GGA-PBEsol run on interstitial C at an asymmetric Σ33 GB in bcc Mo, 33.6° (-2 -13 5)/(-3 -3 2), 76 sites prescreened with a machine-learned potential, this one at rank 2 from the most stable, 0.72 solute atoms per square nanometre (remark: not checked against measurements) finished: segregation energy relative to the most stable bulk Mo site (negative = bound) = -2.10 eV